Simulation summary

PET-OMat-S (machine-learned potential) predicts that NaAgHgSiSeTe3 in P1, no. 1 has a shear modulus (Hill average) of 6.16 GPa, a Young's modulus (Hill average) of 16.36 GPa, a highest zone-centre vibration of the computed cell of 408.2 cm⁻¹, a Poisson's ratio (Hill average) of 0.329, a longitudinal speed of sound in a polycrystal of 2.155 km/s and a transverse speed of sound in a polycrystal of 1.088 km/s.
LDA gives NaY2AgSe4 in P2/m, no. 10 (under 4 GPa) a calculated smallest direct gap of 1.731 eV.
PBEsol gives CdAsP in C2, no. 5 (remark: doubtful) a hole mass (harmonic mean over directions) of 0.724 m_e.
HSEsol gives VCo3Al2 in P4/mmm, no. 123 (cell parameters taken from VCo3Ga2) a lowest optical phonon at the zone centre (negative if imaginary) of 130.0 cm⁻¹.
HSE06 gives In3GaP2Sb2 in Cm, no. 8 a calculated band gap of 0.3 eV.
HSE06 predicts that RuAl5 in P-3m1, no. 164 (remark: doubtful: it includes the strain energy of another functional's geometry) has a formation energy of -0.2 eV per atom.
r²SCAN gives MgCdZnO3 in P-3m1, no. 164 (uniaxial strain ε = -3% along [0001]) a calculated smallest direct gap of 1.842 eV.
r²SCAN predicts that MgSc2Pd3 in P4/mmm, no. 123 (under 10 GPa) has a lattice constant a of 3.204 Å, a lattice constant c of 9.328 Å, a density of 7.515 g/cm³, a mean distance to the nearest neighbour of 2.738 Å, a shortest distance from Pd to its first shell of neighbours of 2.715 Å and a longest distance from Pd to its first shell of neighbours of 3.204 Å.
LDA predicts that CoPdNi4 in P3m1, no. 156 (uniaxial strain ε = +1.2% along [11-20]) has a density of states within about 0.2 eV of the Fermi level of 1.511 states/eV per atom, a spin polarisation near the Fermi level of -73.96 % and a largest spin moment on one atom of 1.675 μB.
MACE-MPA-0 (machine-learned potential) predicts that Li2GaAlSe4 in I-42m, no. 121 has a volume of 24 Å³ per atom.
PBEsol predicts that MnCo2Sn3 in Cmmm (+2% biaxial strain in the (100) plane) has a lowest optical phonon at the zone centre (negative if imaginary) of 86.65 cm⁻¹.
HSE06 gives MgZn2Hg2Te5 in Imm2, no. 44 a lowest optical phonon at the zone centre (negative if imaginary) of 24.60 cm⁻¹.